First-principles data

Within r²SCAN, YAuTe2 [Cm] is found to have a V/N of 30.7 Å3/atom. Within r²SCAN, the (20-1) facet of Mg2Al7 [C2/m] is found to have an electron work function of 3.87 eV. The (0001) facet of Ta2Cr3Si [P6_3/mmc] (ISPIN = 1) was studied in r²SCAN, where its γ_surf equals 3.61 J m-2. Within a search for surface states (r2SCAN), beta-NaFeO2-type MgSiN2 (remark: may differ on a face or cut of like energy) is found to have a computed energy depth to which empty surface states extend into the bandgap of 1.30 eV, a computed extent of occupied surface states into the band gap of 0.76 eV and a computed total extent of surface states into the band gap of 2.06 eV. Within r²SCAN, Hg2NiTeO6 [R-3] is found to have a V/N of 11.8 Å3/atom. Within r2SCAN (on a learned potential's structures, which DFT didn't relax again where its forces were small, with any size correction from that potential's own relaxations), perovskite GdMnO3 (remark: here with no correction for the supercell's size) is found to have an activation energy for oxygen migration by the vacancy mechanism along the most favourable path of 0.85 eV. Mg2Ge2As3P [C2] was studied in the study of doping limits (r2SCAN, against HSE06's band edges), where its n-type doping limit below the conduction band minimum equals 0.24 eV and its E_F − E_V at the p-type doping limit equals 0.21 eV. Cu2ZnO4 [I4_1/amd] was studied in HSE06, where its net spin moment equals 0.00 μB/atom. PtAg40Au15 [P1] was studied in r²SCAN, where its G equals 30 GPa and its elastic modulus equals 83 GPa. Within r²SCAN, ScNi3 [Pm-3m] is found to have a maximum local magnetic moment of 0.30 μB, a magnetisation μ_0M of 0.15 T, an absolute spin polarisation at the Fermi level of 78 % and a ferromagnetic stabilization energy relative to the lowest competing magnetic order of 19 meV per magnetic atom. Within r²SCAN, the (0001) facet of La8Ti8Sb7AsO48 [P312] is found to have a γ_surf of 1.26 J m-2. Within r2SCAN+rVV10, Ge5Te4Se [I4/mmm] is found to have a mass density of 6.24 g/cm3 and a cohesive energy (E_coh) of 3.34 eV atom⁻¹.